| Formula | System | Functional | Result |
|---|---|---|---|
| aqueous-phase [VF₄(OH)(H₂O)]− | octahedral coordination, spin doublet | ωB97M-V/SMD//B3LYP-D4 with no outer waters | V charge in Knizia's intrinsic atomic orbital scheme 1.66 e; mean q_IAO per F ligand -0.60 e; OH2 ligand group charge from intrinsic atomic orbital analysis 0.12 e; IAO charge on the hydroxide ligand -0.39 e; IAO charge on the most positive H 0.429 e; net spin population (α − β) on V 0.98 |
| aqueous [VO(H₂PO₄)(H₃PO₄)(OH)(H₂O)₂]⁺ ion | distorted octahedral, singlet, ligand bound by 2 phosphoryl O, protonated at phosphoryl O ×5; ligand, in any protonation state: phosphate | ωB97M-V/SMD//B3LYP-D4 with no outer waters | V charge in Knizia's intrinsic atomic orbital scheme 1.50 e; IAO charge on the H₂PO₄ ligand -0.45 e; IAO charge on the H₃PO₄ ligand 0.14 e; mean IAO charge of the aqua ligands 0.18 e; IAO charge on the hydroxide ligand -0.23 e; intrinsic atomic orbital (IAO) partial charge of the oxo ligand -0.32 e |